Calculated properties

LaZrMn4 [Pmma] (2:2 superlattice) was studied in DFT-PBEsol, where its average distance d_avg from La to the 16 nearest atoms equals 3.037 Å.